ilmenite-type magnesium metastannate (R-3); DFT-PBE; Γ-point frequency of the computational cell's topmost phonon branch 598.4 cm-1
tetragonal niobium tetratelluride (NbTe4) (P4/mcc); DFT-PBE; Γ-point frequency of the computational cell's topmost phonon branch 219.5 cm-1
rhombohedral strontium titanate (SrTiO3) (R3m); DFT-PBE; Γ-point frequency of the computational cell's topmost phonon branch 807.1 cm-1
fluorite hafnium oxide; DFT-PBE; Γ-point frequency of the computational cell's topmost phonon branch 685.8 cm-1
monoclinic indium aluminum arsenide (In2AlAs3) (Cm); PET-MAD-S 1.6+D3(BJ) (machine-learned potential); Γ-point frequency of the computational cell's topmost phonon branch 347.8 cm-1
tetragonal barium strontium lead oxide (Ba2SrPbO) (P4/mmm); DFT-PBE; Γ-point frequency of the computational cell's topmost phonon branch 190.1 cm-1
orthorhombic hafnium germanate (HfGeO4) (F222); DFT-PBE; Γ-point frequency of the computational cell's topmost phonon branch 826.8 cm-1
Mg3ZnO4 (Pm-3m); RPBE; Γ-point frequency of the computational cell's topmost phonon branch 493.7 cm-1; MgO–ZnO mixing energy (Fm-3m endmembers as reference) -8.603 meV/atom
ZnGeFe4O8 (F-43m); CHGNet 0.3.0 (machine-learned potential); Γ-point frequency of the computational cell's topmost phonon branch 925.7 cm-1; GeFe2O4–ZnFe2O4 mixing energy (Fd-3m endmembers as reference) 30.31 meV/atom
InAlGa2As3Sb (Cm); DFT-PBEsol; Γ-point frequency of the computational cell's topmost phonon branch 343.8 cm-1; InGa3As3Sb–InAl3As3Sb mixing energy (Cm endmembers as reference) -1.819 meV/atom
cubic Ga4AsP3 (P-43m); DFT-PBE; Γ-point frequency of the computational cell's topmost phonon branch 338.2 cm-1; GaP–GaAs mixing energy (F-43m endmembers as reference) 7.258 meV/atom
monoclinic hafnium zirconium titanium oxide (HfZrTi2O8) (P2); DFT-PBE; Γ-point frequency of the computational cell's topmost phonon branch 788.1 cm-1; ZrTiO4–HfTiO4 mixing energy (P2/c endmembers as reference) 0.139 meV/atom
tetragonal Cs2KTeH (P4/mmm); PBE+D3(BJ); Γ-point frequency of the computational cell's topmost phonon branch 807.8 cm-1
tetragonal Si3Ge (P-4m2); DFT-r2SCAN; Γ-point frequency of the computational cell's topmost phonon branch 494.6 cm-1; mixing energy relative to Si and Ge in the Fd-3m structure 12.01 meV/atom
tetragonal SiGe3 (P-4m2); DFT-PBE; Γ-point frequency of the computational cell's topmost phonon branch 382.6 cm-1; mixing energy relative to Si and Ge in the Fd-3m structure 17.05 meV/atom
monoclinic Sn2Sb2SeTe4 (Cm); PET-OMat-S (machine-learned potential); Γ-point frequency of the computational cell's topmost phonon branch 150.8 cm-1